First-principles data

CdHg2S6Zn3 [P1]; DFT-HSE06; calculated E_gap 1.97 eV
Ca3AuIn3Ge2 [P31m], neutral H interstitial, 27-atom cell, from the pure elements; rev-vdW-DF2 (remark: doubtful: it includes the strain energy of another functional's geometry); energy of formation 0.47 eV
S7SeTa2W2 [Cm], two-dimensional crystal, 1L; rVV10 (remark: doubtful); VBM depth below vacuum 5.85 eV
NbP2Ta [Pc], Si_P (next to 1 Nb and 5 Ta), 1/16 substitution; DFT (LDA); calculated E_gap (HOMO-LUMO) 0.000 eV